ScTe (P63/mmc), +1.6% biaxial strain in the (0001) plane, other dimensions held by HSE06 hybrid DFT (remark: without LO-TO splitting) => highest phonon wavenumber at q = 0 (without LO–TO splitting) 212 cm-1
zincblende magnesium selenide, biaxially strained by -1.5% in the (001) plane by vdW-DF => volume 27.8 A^3/atom
Zn₃Cd₂Se₃Te₂ (R3m), biaxially strained by -1% in the (11-20) plane by PET-OMat-S (machine-learned potential) => lowest ω_opt(Γ) (< 0 if imaginary) 11.32 cm-1
BiIn₂LaTe₄ (P2/m), +3.6% biaxial strain in (001), no Poisson relaxation by GGA-PBEsol => strain energy Es 18.11 meV per atom, mean in-plane normal stress in the tension-positive convention 2.277 GPa